* tetragonal Hf5GaTe2 (hafnium gallium telluride) [#140]: r2SCAN+rVV10 density 12.49 g/cm³, energy above competing phases 65 meV/atom, cohesive energy 5.74 eV/atom, states at Fermi level 0.66 per eV per atom
* orthorhombic TiOI2 [#44]: HSE06+D3 net moment 0.00 μB per atom
* tetragonal BaSO4 [#121]: DFT-PBE density 3.76 g/cm³, energy above competing phases 17 meV/atom, cohesive energy 5.12 eV/atom [expt.: BaSO4 (Pnma): density 4.49 g/cm³ (298 K), cohesive energy 2929 kJ/mol (298 K, enthalpy of atomisation at 298.15 K)]
* rhombohedral CsAu2As (cesium gold arsenide) [#166]: DFT-r2SCAN net moment 0.00 μB per atom
* tetragonal Sr2CuRhO6 (strontium copper rhodium oxide) [#87]: DFT-r2SCAN volume 12.0 Å³ per atom
* Ca2CrNbO6 [P21/c]: r2SCAN+U density 4.63 g/cm³, energy above competing phases 32 meV/atom
* orthorhombic Y2Cu2O5 (yttrium copper oxide) [#33]: DFT-r2SCAN shear modulus 53 GPa, Young's modulus 140 GPa
* monoclinic AgBr2 (silver bromide) [#12]: HSEsol calculated band gap 2.02 eV
* triclinic (P4N4Br8)(Br2)2 [#2]: DFT-HSE06 calculated least direct gap 3.50 eV
* La2MgBe2Si2O10 [P21/c]: DFT-r2SCAN energy of formation -3.34 eV per atom
* RbCuF4 [I4/mcm]: DFT-r2SCAN calculated band gap 2.08 eV
* rhombohedral intermetallic LuScFeNi6 [#166]: DFT-r2SCAN largest atomic moment 2.93 μB, magnetisation 0.43 T, size of the spin polarisation at Fermi level 60 %, lead of parallel spins over the best other order 13 meV per magnetic atom
* monoclinic NaMn3SbO6 [#5]: r2SCAN+U energy of formation -1.90 eV per atom
* trigonal Ba2MnTcO6 (barium manganese technetium oxide) [#164]: DFT-HSE06 band gap by HSE06 2.17 eV
* hexagonal Mo2NiRuP2 (molybdenum nickel ruthenium phosphide) [#189]: r2SCAN, from the Fermi surface mean plasma frequency 1.44 eV
* hexagonal HfNb2O7 (hafnium niobium oxide) [#194]: DFT-PBE energy of formation -2.90 eV per atom